{"compound": "Al3Ti", "space_group": "I4/mmm", "system": "Ti on Al's site paired with interstitial Al, lowest such form found, D022 structure", "method": "PBEsol + dilute-defect thermodynamics with r2SCAN vibrations", "remark": "not checked against measurements", "log10 c_eq (per lattice site) at 400 °C, stoichiometric composition": -24.1, "log10 c_eq (per lattice site) at 400 °C, Al-rich by 0.2 at.%": -29.1, "log10 c_eq (per lattice site) at 400 °C, Ti-rich by 0.2 at.%": -19.2}